| Formula | Space group | Case | Theory | Remark | Equilibrium activation energy of diffusion by Ta vacancies, from its most stable site (Ta-rich) [eV] | Equilibrium activation energy of diffusion by Ta vacancies, from its most stable site (N-rich) [eV] |
|---|---|---|---|---|---|---|
| tantalum nitride | #189 | Hf impurity, rich limits set by the pure elements or spontaneous vacancies, ignoring other compounds | DFT (r2SCAN) | this method missed its lab check; may not be converged with the cell's size; this route is in doubt | 6.58 | 3.88 |